Calculations on Bi at the Se position (Bi(Se)) (4-fold site) in monoclinic CaY₂Se₄ (calcium yttrium selenide) (space group P2/m, #10) (on 1 of 16 sublattice sites) with r²SCAN yield a net spin magnetisation per cell of 1 μB and a maximum local spin moment of 0.417 μB.
Calculations on a neutral V interstitial in NbVI6 (space group P-31m) (24-atom cell) with r2SCAN0 yield a net spin magnetisation per cell of 7 μB and a maximum local spin moment of 2.689 μB.
Calculations on Si at the As position (Si(As)) in monoclinic AsSBr (space group P2₁/m, #11) (on 1 of 8 sublattice sites) with r2SCAN+D3(BJ) yield a net spin magnetisation per cell of 1 μB and a maximum local spin moment of 0.302 μB.
Calculations on Ti substituting for Ga (site 2 of 2) in Ag2CdZn3Ga2S8 (space group P1) (1 in 4) with r²SCAN yield a net spin magnetisation per cell of 1 μB and a maximum local spin moment of 0.806 μB.
With LDA+U, we obtain for Ni at the Al position (Ni(Al)) in delafossite AlAgO₂ (space group R3̄m, #166) (14.3% Ni doping) a net spin magnetisation per cell of 1 μB and a maximum local spin moment of 1.191 μB.
With GGA-PBEsol, we obtain for a neutral F vacancy in Cs2NaAlF6 (space group Fm-3m) (40-atom cell) a net spin magnetisation per cell of 1 μB and a maximum local spin moment of 0.055 μB.
With BLYP, we obtain for a neutral Sn vacancy defect (Vac(Sn)) in monoclinic SnPtO₄ (tin platinum oxide) (space group P2/m, #10) (supercell of 24 atoms) (remark: doubtful) a net spin magnetisation per cell of 2.08 μB.
With r2SCAN+D3(BJ), we obtain for a neutral H vacancy defect (Vac(H)) in cubic CsB₃H₃ (space group Fm3̄m, #225) (supercell of 28 atoms) a net spin magnetisation per cell of 1 μB and a maximum local spin moment of 0.377 μB.
Calculations on a neutral Se vacancy defect (Vac(Se)) (next to 3 Co) in monoclinic ZnCoSr₂O₂Se₂ (space group Cm, #8) (supercell of 32 atoms) with r2SCAN0 yield a net spin magnetisation per cell of 0.000 μB and a maximum local spin moment of 2.475 μB.
Calculations on a neutral H vacancy defect (Vac(H)) (site 3 of 5) in triclinic InNH₅OF₄ (space group P1̄, #2) (supercell of 24 atoms) with GGA-PBEsol yield a net spin magnetisation per cell of 1 μB and a maximum local spin moment of 0.535 μB.
Calculations on a neutral Mg vacancy defect (Vac(Mg)) (next to 3 S and 1 Se) in monoclinic ordered Mg₀.₄Cd₀.₆S₀.₂Se₀.₈ (space group Cm, #8) (supercell of 30 atoms) with TASK (remark: doubtful: the moment doesn't fit the electron count, so bands are partly filled on this k-mesh) yield a net spin magnetisation per cell of 1.577 μB and a maximum local spin moment of 0.201 μB.
Calculations on a neutral Al vacancy defect (Vac(Al)) (site 1 of 2) in tetragonal MgAl₂Se₄ (magnesium aluminum selenide) (space group I4̄, #82) (supercell of 35 atoms) with PBEsol+D3(BJ) yield a net spin magnetisation per cell of 0.999 μB and a maximum local spin moment of 0.244 μB.
With HSE, we obtain for S at the N position (S(N)) in rhombohedral Ba₄N₂FBr (space group R3̄m, #166) (on 1 of 8 sublattice sites) (remark: doubtful) a net spin magnetisation per cell of 0.000 μB and a maximum local spin moment of 0.000 μB.
Calculations on Zn at the Ga position (Zn(Ga)) in trigonal Al₅GaAs₂Sb₄ (space group P3m1, #156) (on 1 of 4 sublattice sites) with r²SCAN (remark: doubtful: the moment doesn't fit the electron count, so bands are partly filled on this k-mesh) yield a net spin magnetisation per cell of 0.556 μB and a maximum local spin moment of 0.051 μB.
With r2SCAN+rVV10, we obtain for Se at the I position (Se(I)) (site 1 of 2) in triclinic FeCuBr₂I₂ (space group P1, #1) (on 1 of 8 sublattice sites) a net spin magnetisation per cell of 1 μB and a maximum local spin moment of 3.740 μB.
With mTASK, we obtain for a neutral Cl vacancy defect (Vac(Cl)) in trigonal CsCdTlCl₆ (cesium cadmium thallium chloride) (space group P312, #149) (supercell of 27 atoms) a net spin magnetisation per cell of 0.997 μB and a maximum local spin moment of 0.346 μB.